Si(100)-(2×1), with one H on each dimer atom, etch step (*Si)2(*SiH)Si• + CF3I(g) → (*Si)2(*SiH)SiI + CF3(g) (the dangling bond taking I from CF3I), 1.18 nm² cell | r2SCAN+rVV10 | outward surface dipole change per cell from before to after the step, with any gas-phase product removed -0.11 e Å